Calculated properties

Calculations on Li2BiPF12 (space group P-1) (on the lattice of Li2BiAsF12) with DFT (PBE) yield an average distance from each atom to its closest neighbor of 1.856 Å and a mean bond length between the P site and its 6 nearest neighbours of 1.642 Å.
With DFT (PBE), we obtain for CaMgF4 (space group Cmc21) a largest Mg–ligand distance in the first coordination shell of 2.109 Å.